{"formula": "ZnMe2 adsorbed on bare wurtzite ZnO(10-10)", "case": "coverage 0.75 per nm², intact", "xc": "r2SCAN+rVV10", "remark": "at best metastable, as a reacted form is lower in r2SCAN+rVV10", "E_def,surf [eV]": 0.46, "ΔE_def of the adsorbate [eV]": 0.65, "interaction energy between the distorted adsorbate and distorted surface [eV]": -2.53, "change in nonlocal dispersion energy on adsorption [eV]": -0.34}
{"formula": "amorphous mixed oxide of indium, gallium and zinc in the atomic proportions 3:1:2", "case": "In atom (bonded to 6 O; 3.69 Å from the defect) at interstitial H (charge -1; as H on metal; nearest metals In at 1.8 Å, Zn at 1.8 Å, In at 2.8 Å, Zn at 2.8 Å and Zn at 3.0 Å)", "xc": "r²SCAN", "remark": "not checked against measurements; a learned potential made the glass; usually not the lowest form at this charge; includes a lasting rearrangement of the glass; without the cell's charged background, about 0.2 eV higher per unit of positive charge; with the core hole its sign may differ", "In 1s binding energy shift in the initial-state approximation, relative to the In mean in the pristine film [eV]": 0.03, "In 1s binding energy shift in the initial-state approximation, relative to the same atom without the defect [eV]": -0.13}
{"formula": "rutile cell of 8 TiO2 formula units in which 1 Al and 1 Ta occupy Ti sites", "case": "lowest arrangement found, (001) film at +2% biaxial strain, space group Cm, the ideal rutile cell's axes a ≤ b", "xc": "LDA", "remark": "not checked against measurements; the cell is polar, so this may be a frozen ferroelectric's response; undoped rutile TiO2 comes out much too soft; includes local shifts around the defects", "formal-charge ionic polarization [μC/cm²]": 6.2}
{"formula": "gas-phase dissociative electron attachment e⁻ + Si(OH)(OEt) → Si(OH)⁻ + OEt", "xc": "PBE0-D3(BJ)//ωB97X-D3(BJ)", "remark": "not checked against measurements; a structure keeps a stray imaginary mode", "thermochemical onset at 0 K [eV]": 4.03}
{"formula": "OH-terminated amorphous Al2O3 (7.2 OH nm⁻²)", "case": "reaction O-H* + MoCl5 → O-MoCl4* + HCl at a full inhibitor layer of aniline (bound by aniline + OH* → C6H6N* + H2O; 4.5 per nm²), less one molecule per cell,, 1.11 nm² cell", "xc": "r2SCAN+rVV10", "remark": "a surface atom is drawn up, over an unknown barrier; an unconfirmed saddle; one patch of a glass that a learned potential made; the slab has a lower form", "length of the reacting H–Cl bond in the transition-state structure [angstrom]": 1.39, "length of the reacting Mo–O bond in the transition-state structure [angstrom]": 1.93, "length of the reacting O–H bond in the transition-state structure [angstrom]": 1.54, "length of the reacting Mo–Cl bond in the transition-state structure [angstrom]": 2.61}
{"formula": "the gas-phase reaction BHMe2 → BMe2 + H", "xc": "r2SCAN-D4//PBE0-D3(BJ)", "remark": "not checked against measurements", "bond dissociation enthalpy at 298 K [kJ mol⁻¹]": 411.5}
{"formula": "acidic Si–N hydrolysis (cluster: Si(CH3)3-NHSiH3, model for: SiCN, etchant: aq. H3O⁺)", "case": "3 further explicit waters, etchant at 1 mol/L, associative path", "xc": "PBE0-D3(BJ)/SMD//B3LYP-D4", "remark": "this method missed its lab check; in ωB97M-V/SMD it lies below a neighboring minimum, so is no barrier from that side", "relative free energy of TS2 at 25 °C (Si-N cleavage, separated reactants taken as zero) [kJ mol⁻¹]": 32.5}
{"formula": "c-Si", "case": "Ta(Si), with the pure elements as reservoirs", "xc": "r2SCAN with HSE06 band edges", "remark": "not checked against measurements", "defect formation energy with E_F halfway between the VBM and CBM [eV]": 3.47, "q minimizing the formation energy E_f(q) at E_F = E_g/2 above the VBM [e]": 0.00}
{"formula": "methylated amorphous SiO2 with 2.8 × 10¹⁴ Si-CH3/cm² and 1.4 × 10¹⁴ OH/cm² (SiOCH model)", "case": "hexanethiol adsorbed, 1.45 nm² cell", "xc": "r2SCAN+rVV10", "remark": "one patch of a glass that a learned potential made; the slab may have a lower form", "Δμ per cell on adsorption (positive for positive end outward) [e Å]": -0.12, "ΔE_ZPE of adsorption [eV]": 0.03, "entropy change upon adsorption within the harmonic approximation, T = 250 °C, p = 1 bar [J/(mol K)]": -184}
{"formula": "wurtzite GaN with Sc on 25% of the cation sites", "case": "stress-free, one quasi-random Ga36Sc12N48 cell, single domain", "xc": "LDA", "remark": "not checked against measurements", "C11 [GPa]": 303, "C12 [GPa]": 147, "C13 [GPa]": 125, "C33 [GPa]": 269, "C44 [GPa]": 79}
{"formula": "amorphous GaZnO_x (Ga/Zn = 1/2)", "case": "Zn atom (bonded to 4 O; 3.94 Å from the defect) at interstitial H (charge -1; as a hydroxyl; nearest metals Zn at 2.3 Å, Zn at 2.4 Å, Ga at 2.6 Å, Ga at 2.6 Å and Ga at 2.9 Å)", "xc": "HSE06 on r2SCAN geometries", "remark": "such values missed their lab check; a learned potential made the glass; metals trap two of the electrons, and in HSE06 such forms are almost never as stable as charge +1", "⁶⁷Zn quadrupolar coupling constant C_Q [MHz]": 31.2}
{"formula": "gas-phase reaction AsH2(tBu) + NH3 → AsH(tBu)(NH2) + H2", "xc": "PBE0-D3(BJ)", "magnitude of the imaginary frequency at the transition state [cm-1]": 1029, "transition-state N-H bond length (bond being broken) [angstrom]": 1.136, "transition-state As-H bond length (bond being broken) [angstrom]": 2.141, "interatomic distance of the forming hydrogen-hydrogen bond in the transition structure [angstrom]": 1.257, "forming As-N bond length in the transition state [angstrom]": 2.005}
{"formula": "W", "sg": "Im-3m", "case": "in compression along [100], other stresses relaxed", "xc": "r²SCAN", "[010] lateral strain at a longitudinal compressive strain of 0.8% [%]": 0.2, "[010] lateral strain at a longitudinal compressive strain of 2% [%]": 0.5, "[010] lateral strain at a longitudinal compressive strain of 4% [%]": 1.1, "[010] lateral strain at a longitudinal compressive strain of 6% [%]": 1.8, "[010] lateral strain at a longitudinal compressive strain of 8% [%]": 2.5, "[010] lateral strain at a longitudinal compressive strain of 10% [%]": 3.4}
{"formula": "first transition state in the aqueous cleavage of the Si-O bond of Si(OSiH3)F2-OSiH3 (a cluster model of SiO2) by HF2⁻ with NH4⁺", "case": "3 further explicit waters, etchant at 1 mol/L, its parts already together, associative path; at this point: Si-F forms", "xc": "ωB97M-V/SMD//B3LYP-D4", "WBI(Si–O_leaving)": 0.75, "q_IAO(central Si) [e]": 2.02, "net atomic charge of the leaving O from IAO population analysis [e]": -1.01, "Wiberg index of the developing Si···F bond": 0.17}
{"formula": "gaseous Pd(hfac)", "case": "name: (hexafluoroacetylacetonato)palladium", "xc": "PBE0-D3(BJ)//ωB97X-D3(BJ)", "remark": "not checked against measurements", "vertical ionization energy [eV]": 9.13, "adiabatic IP [eV]": 8.69, "EA_vert [eV]": 1.41, "AEA [eV]": 1.72, "anion vertical detachment energy [eV]": 2.56}
{"formula": "pair of neutral H and Cl atoms in vacuum", "case": "lowest electronic state found, relative to the separate atoms", "xc": "scalar-relativistic PBE0", "remark": "not checked against measurements", "pair potential V(r) at r = 0.05 Å [eV]": 3523.4, "pair potential V(r) at r = 0.07 Å [eV]": 2260.2, "pair potential V(r) at r = 0.1 Å [eV]": 1353.9, "pair potential V(r) at r = 0.125 Å [eV]": 955.1, "pair potential V(r) at r = 0.15 Å [eV]": 706.3, "pair potential V(r) at r = 0.2 Å [eV]": 427.8}
{"formula": "a-Si3N4 with 4.3 NH2/nm² and 4.3 NH/nm²", "case": "reaction N-H* + SiMe3(NEt2) → N-SiMe3* + HNEt2 (SiMe3(NEt2) = (diethylamino)trimethylsilane), 1.16 nm² cell", "xc": "optB88-vdW//r2SCAN+rVV10", "remark": "not checked against measurements; its edge-sharing tetrahedra may be unusually reactive; one patch of a glass that a learned potential made; the slab has a lower form", "reaction energy to the adsorbed products, relative to the separated reactants [eV]": -1.16, "ΔE_rxn (separated reactants → separated products) [eV]": -0.40, "reaction energy between isolated reactants and isolated products, surface annealed [eV]": -0.54, "gaseous product desorption energy [eV]": 0.76}
{"formula": "a single Ru adatom on two layers of pseudomorphic Co on Cu(100)", "xc": "transition-state theory on r2SCAN+rVV10 with PBEsol's prefactor", "remark": "not checked against measurements; the added element's arrangement is assumed", "hopping rate per path in the easiest direction at 25 °C [s⁻¹]": 0.0022, "hopping rate per path in the easiest direction at 100 °C [s⁻¹]": 2.4, "hopping rate per path in the easiest direction at 250 °C [s⁻¹]": 7200, "hopping rate per path in the easiest direction at 400 °C [s⁻¹]": 600000}
{"formula": "Ga2O3 in the amorphous phase", "case": "O atom (bonded to 3 Ga; 2.90 Å from the defect) at an O vacancy holding one H (charge +1; as H on metal; the missing O was bonded to 3 Ga; nearest metals Ga at 1.9 Å, Ga at 2.2 Å, Ga at 2.3 Å, Ga at 3.3 Å and Ga at 3.7 Å)", "xc": "HSE06 on r2SCAN geometries", "remark": "such values missed their lab check; a learned potential made the glass", "NQCC C_Q for ¹⁷O [MHz]": 5.04}
{"formula": "SiCl4/monolayer WS2, freestanding", "case": "coverage 0.72 per nm², intact", "xc": "RPBE-D3//r2SCAN+rVV10", "remark": "not checked against measurements", "E_ad (negative values indicate attraction to the surface) [eV]": -0.44}
{"formula": "RuO4 adsorbed at the bare (010) face of α-MoO3", "case": "coverage 0.77 per nm², intact", "xc": "HSE06-D3//r2SCAN+rVV10", "remark": "not checked against measurements", "E_ad (negative values indicate attraction to the surface) [eV]": -0.38}
{"formula": "HfO2 with the monoclinic P21/c structure, Ni acceptors on 9.38% of the cation sublattice, O-site vacancies (4.69%) providing charge compensation", "case": "stress-free, one quasi-random Hf29Ni3O61 cell", "xc": "LDA", "remark": "not checked against measurements", "theoretical band gap E_g (counting any defect levels) [eV]": 0.17}
{"formula": "low-density non-crystalline InGaZnO4 (mass density 5.53 g/cm³)", "case": "O atom (neighbours Ga at 1.88 Å (which has 4 O), Ga at 1.91 Å (4 O), Zn at 2.06 Å (4 O), Zn at 2.40 Å (4 O); 2.29 Å from the defect) at an O vacancy (charge 0; the missing O was bonded to 1 In, 1 Ga and 1 Zn; nearest metals Zn at 2.2 Å, In at 2.2 Å, Ga at 2.6 Å, Zn at 3.2 Å and Zn at 3.3 Å)", "xc": "LAK ΔSCF on r2SCAN geometries", "remark": "not checked against measurements; a learned potential made the glass; it may ionize in a larger cell", "ΔBE(O 1s) relative to the O mean in the defect-free film [eV]": 1.24}
{"formula": "gaseous IrCl", "case": "name: iridium monochloride", "xc": "r2SCAN-D4//ωB97X-D3(BJ)", "remark": "the singlet is spin-contaminated, so the true gap is probably about twice this", "relative electronic energy of the singlet (triplet = 0) [eV]": 0.36}